[r²SCAN+rVV10] short-circuited Re(0001)/ZrO2(001)/Re(0001) capacitor with a polar Pca2_1 film, 8 cation planes thick, hcp Re strained to fit the film, abrupt single-domain model, polarization counted from cubic fluorite (remark: this method missed its lab check; the electrode is strained by up to 6.0%; includes any change in the interface's bonding): switching-induced shift of the electron injection barrier (P away from minus toward the electrode) = -0.90 eV, screening length λ_eff = -0.062 angstrom
[r²SCAN+rVV10] a shorted capacitor of polar (Pca21) ZrO2 (111) between Ru(0001) electrodes, 6 cation planes thick, hcp Ru strained to fit the film, abrupt single-domain model, polarization counted from cubic fluorite, with 1/2 O added and 1/2 H added for each outermost cation at its top interface, at the bottom electrode (remark: this method missed its lab check; includes any change in the interface's bonding): switching-induced shift of the electron injection barrier (P away from minus toward the electrode) = -0.20 eV, screening length λ_eff = -0.024 angstrom